DFT results

F12 K3 Zn4 (space group Im-3m, no. 229) by r2SCAN meta-GGA -> unsigned quadrupole coupling constant (QCC) of Zn 1.15 MHz, highest nuclear quadrupole resonance frequency of zinc 0.345 MHz, EFG V$_{zz}$ (F) 13.4 ×10²¹ V/m², asymmetry parameter η of the F EFG tensor 0.07
Th2Ni2Te (space group C2/m) by r2SCAN meta-GGA -> unsigned quadrupole coupling constant (QCC) of Ni 32.2 MHz, highest nuclear quadrupole resonance frequency of nickel 18.0 MHz, EFG V$_{zz}$ (Te) 4.62 ×10²¹ V/m², asymmetry parameter η of the Te EFG tensor 0.89
TiTa3Co2 (space group Fmm2) by r2SCAN meta-GGA -> unsigned quadrupole coupling constant (QCC) of Co 10.4 MHz, highest nuclear quadrupole resonance frequency of cobalt 2.15 MHz
Ca1 Ga4 Rh2 Ru1 (space group R-3m, no. 166) by r2SCAN meta-GGA -> unsigned quadrupole coupling constant (QCC) of Ru 29.3 MHz, highest nuclear quadrupole resonance frequency of ruthenium 8.80 MHz, EFG V$_{zz}$ (Rh) -1.81 ×10²¹ V/m², asymmetry parameter η of the Rh EFG tensor 0.00